Simulation summary

Mo(110) with adsorbed AlH2F; rev-vdW-DF2 (remark: some starts fell apart, so it may be short-lived); minimum adsorbate–surface Al–Mo distance: 2.64 Å; minimum adsorbate–surface H–Mo distance: 1.82 Å; d_Al–F of the adsorbed species: 1.66 Å; longest aluminum-hydrogen bond length in the adsorbate: 1.85 Å
AlCl3 adsorbate on a bare β-Mo2N(001) slab, molecular adsorbate, areal density 0.69 nm⁻²; rev-vdW-DF2 (remark: the surface is metastable, as it has a lower form); shortest Al-Mo bond length between adsorbate and surface: 2.68 Å